Computed values

We ran rev-vdW-DF2 on SiHBr₂_ads on molybdenum (110) (remark: some starts fell apart, so it may be short-lived) and found that its minimum adsorbate–surface Br–Mo distance is 2.96 angstrom, its minimum adsorbate–surface Si–Mo distance is 2.44 angstrom, its minimum adsorbate–surface H–Mo distance is 1.93 angstrom, its adsorbate Br–Si bond length is 2.32 angstrom and its adsorbate Si–H bond length is 1.66 angstrom.
We ran HSE06-D3(BJ)//r2SCAN+rVV10 on the reaction O-H* + HfCl4 → O-HfCl3* + HCl on (101) surface of α-cristobalite SiO₂ with 4.9 single Si-OH groups per nm² (surface cell area 1.63 nm²) (remark: not checked against measurements) and found that its reaction energy with the products still adsorbed, referenced to the separated reactants is -0.93 eV, its reaction energy including product desorption, relative to the separated reactants is -0.59 eV, its ΔE_rxn (separated reactants → separated products, surface annealed) is -0.70 eV and its desorption energy of the gaseous by-product is 0.34 eV.
We ran r2SCAN ΔSCF on r2SCAN+rVV10 geometries on a surface Hf atom (bonded to 7 O; 1.8 Å below the adsorbate-free surface's top heavy atom) beside reacted BuPO3H2 (split into C4H10O3P (on Hf) and H (on O)) on hydroxylated (1̄11) surface of monoclinic HfO₂ with 2.3 terminal and 2.3 bridging OH groups per nm² (surface coverage 0.76 nm⁻²) (remark: its lab check passed, but had no case like this; other products may be lower; less sure for a transition metal in a compound) and found that its Hf 4f7/2 BE shift from the substrate signal is 0.14 eV, its Hf 4f7/2 XPS shift due to initial-state effects, measured from the substrate's own peak is 0.04 eV and its final-state component of the Hf 4f7/2 CLS (referenced to the substrate line) is 0.10 eV.
When an O atom (bonded to 3 Ga at 1.83 to 1.95 Å) in amorphous In-Ga oxide (In:Ga = 1:2) (defect-free, quenched sample 1) is calculated with HSE06 on r2SCAN geometries (remark: such values missed their lab check; a learned potential made the glass), the ¹⁷O NMR quadrupolar coupling parameter C_Q is 4.50 MHz.